First-principles data

monoclinic ZnPdScO4 in C2/c, #15, at T = 600 K by r2SCAN meta-GGA → lattice thermal conductivity 9.1 W/(m K), isotopically pure lattice thermal conductivity 9.1 W/(m K), lattice thermal conductivity in 100 nm grains 5.4 W/(m K), lattice thermal diffusivity 2.7 mm²/s, isochoric heat capacity 3.32 MJ/(m³ K), heat capacity weighted anharmonic linewidth percent of frequency 3.0
SrAl2Te2Se2 in Cccm, at 600 K by r²SCAN+rVV10 → lattice thermal conductivity 0.62 W/(m K), isotopically pure lattice thermal conductivity 0.62 W/(m K), lattice thermal conductivity in 100 nm grains 0.55 W/(m K), lattice thermal diffusivity 0.46 mm²/s, isochoric heat capacity 1.35 MJ/(m³ K), heat capacity weighted anharmonic linewidth percent of frequency 5.9
monoclinic Zr3O3N2 in Cm, #8, at T = 600 K by r2SCAN meta-GGA → lattice thermal conductivity (a) 4.4 W/(m K), lattice thermal conductivity (b) 6.0 W/(m K), lattice thermal conductivity (c) 5.8 W/(m K)
monoclinic PdSe2O5 in C2/c, #15, at T = 300 K by r²SCAN+rVV10 → lattice thermal conductivity (a) 2.9 W/(m K), lattice thermal conductivity (b) 3.5 W/(m K), lattice thermal conductivity (c) 4.9 W/(m K)